[PBEsol] B4 MgSe, +0.75% [1-100] uniaxial strain: energy relative to the unstrained cell = 0.181 meV/atom, uniaxial stress, positive in tension = 0.308 GPa
[r2SCAN+rVV10] BeO [P42/mnm], +1% biaxial strain in the (110) plane: energy relative to the unstrained cell = 1.754 meV/atom, mean in-plane stress, positive in tension = 4.836 GPa
[PET-OMat-S+D3(BJ) (machine-learned potential)] BaMg2SeS2 [Immm], +3% uniaxial strain along [001], other dimensions held: energy relative to the unstrained cell = 6.479 meV/atom, uniaxial stress, positive in tension = 2.772 GPa
[PET-OMAD-S (machine-learned potential)] trigonal La3In2Ga [No. 164], uniaxial strain ∥ [11-20]: +1.5%, transverse dimensions constant: energy relative to the unstrained cell = 1.365 meV/atom, uniaxial stress, positive in tension = 1.038 GPa